Calculations on the (101) surface plane of ZrCdZn2 in P4/mmm with r2SCAN yield a vacuum work function of 3.91 eV.